Simulation summary

| compound | space group | case | method | remark | result |
|---|---|---|---|---|---|
| rutile SnO2 | P42/mnm | Sc on Sn's site, in its lowest form at each charge | HSEsol | the supercell may bias an open shell's anisotropy; not checked against measurements | lowest principal value of the elastic dipole (positive if it expands the crystal) (charge 0) 1.5 eV; middle principal value of the elastic dipole (positive if it expands the crystal) (charge 0) 3.8 eV; highest principal value of the elastic dipole (positive if it expands the crystal) (charge 0) 6.6 eV |
| Ca-Ge codoped zincblende GaN with 12.5% and 12.5% of the cations replaced, respectively | - | relaxed lattice parameters and positions (zero stress), one Ga<sub>36</sub>Ca<sub>6</sub>Ge<sub>6</sub>N<sub>48</sub> SQS, no configurational averaging | HSE06 on r2SCAN+rVV10 geometries | this method missed its lab check | computed band gap (counting any defect levels) 2.36 eV |
| vacancy-compensated Y-doped Pca2₁ HfO<sub>2</sub>, Y on 6.25% of cation sites and vacancies on 1.56% of O sites | - | (001)-oriented film at +2% epitaxial strain, biaxial, one Hf<sub>30</sub>Y<sub>2</sub>O<sub>63</sub> special quasirandom structure, uniform switching in which polar layers become spacers and vice versa | HSE06 on r2SCAN+rVV10 geometries | - | computed band gap (at the transition state) 5.02 eV |
| ZrO<sub>2</sub> (polar orthorhombic, No. 29) doped with Y on 6.25% of cation sites and H on 3.12% of anion sites | - | fully relaxed, one Zr<sub>30</sub>Y<sub>2</sub>O<sub>62</sub>H<sub>2</sub> SQS, uniform shift-across (SA) switching path through Pbcm, O passing through the cation planes | DFT-PBEsol | not checked against measurements | switching barrier 130.5 meV per formula unit; energy of the reversed state relative to the start, with the dopants left in place 0.0 meV per formula unit; spontaneous polarization (half the charge switched along c) 65.5 μC/cm² |